First-principles data

KHC4O4F2 [Pbcm]
functional: r2SCAN+rVV10
electron mass (along b): 1.6 m_e
electron mass (along a): 2.0 m_e
electron mass (along c): 2.0 m_e